Calculated properties

[RPBE] orthorhombic LaSc2O4 (No. 63), (130) surface plane: ΔE_H (RPBE) = -0.76 eV
[r²SCAN] orthorhombic Sc4Se2S (No. 65): shear modulus of elasticity = 43 GPa, Young's modulus E = 110 GPa
[PBEsol] orthorhombic Ba2Sr2La12Ni16Sn29Sb3 (No. 35): atomic volume = 23.2 Å³/atom
[HSE06] tetragonal Cd2PI (No. 122): calculated min. direct gap = 1.99 eV, calculated Eg (with SOC) = 1.85 eV
[r²SCAN] zincblende aluminium phosphide: heat of formation = -0.74 eV per atom; vs experimental value: formation enthalpy -166.5 kJ/mol (single crystal, 298 K)
[r²SCAN+rVV10] rhombohedral Ta13S27 (No. 146) (remark: the magnetic order is undecided): largest local moment = 0.27 Bohr magnetons, magnetization = 0.00 T, magnitude of the spin polarization at the Fermi level = 0.00 %, energetic preference for ferromagnetism over the lowest-lying alternative ordering = -8 meV per magnetic atom
[HSE06] cubic Cs2AgScF6 (No. 225): calculated Eg = 5.73 eV
[r²SCAN+rVV10] HgF2·H2O (Pcca): heat of formation = -1.33 eV per atom
[r²SCAN+rVV10] cubic Ba2BiScO6 (No. 225): shear modulus of elasticity = 91 GPa, Young's modulus E = 226 GPa
[r²SCAN, with faces that a learned potential relaxed and DFT didn't] orthorhombic HoSc3Se (No. 57): E_f (5 nm NP, from slabs relaxed by MLIP, not DFT) = -0.571 eV per atom
[r²SCAN] trigonal Sc24Mg8B32F3 (No. 156): shear modulus of elasticity = 71 GPa, Young's modulus E = 177 GPa
[HSE06] monoclinic PbTi2O6 (No. 12): heat of formation = -2.36 eV per atom
[r²SCAN] monoclinic Ca2SnSe3 (No. 15): shear modulus of elasticity = 32 GPa, Young's modulus E = 79 GPa
[r²SCAN+rVV10] rhombohedral AgRhS2 (No. 160): calculated Eg = 0.82 eV
[RPBE] rhombohedral Mg13RuRh6Cu21In (No. 146), (0001) surface plane: ΔE_C (RPBE) = 2.33 eV
[HSE06] tetragonal Li2MgPtTi2O8 (No. 96): calculated min. direct gap = 4.03 eV
[r²SCAN+U] triclinic Ba4AgMo5O20 (No. 2): calculated Eg = 0.85 eV
[r²SCAN] ZnHfN2 (R-3m): ρ_calc = 8.19 g cm⁻³, decomposition energy ΔEd (compound minus competing phases) = 99 meV per atom, cohesive energy (E_coh) = 5.43 eV per atom
[PET-MAD, on structures that it relaxed and DFT didn't] monoclinic Co4Ge3As (No. 6), (011) surface plane (remark: on the GeAs side of (011), with the saddle 0.17 eV below the gas): dissociative adsorption barrier of gas-phase H2 (MLIP, on MLIP-relaxed structures) = 0.00 eV
[r²SCAN] cubic Li3IrPd4Cd4In4 (No. 225), (110) surface plane: r2SCAN E_ads(CH4, molecular) = -0.08 eV
[r²SCAN] NdMo6As2Te6 (R-3) (remark: 4f moments left out): net magnetic moment μ = 0.00 Bohr magnetons per atom
[r²SCAN] monoclinic Ca8Ga15AlO32 (No. 6): shear modulus of elasticity = 104 GPa, Young's modulus E = 264 GPa
[HSE06] monoclinic Ca2CdO3 (No. 15): calculated min. direct gap = 3.67 eV, calculated Eg (with SOC) = 3.50 eV
[r²SCAN] hexagonal Ta4Fe3 (No. 191), (10-12) surface plane: work function = 4.20 eV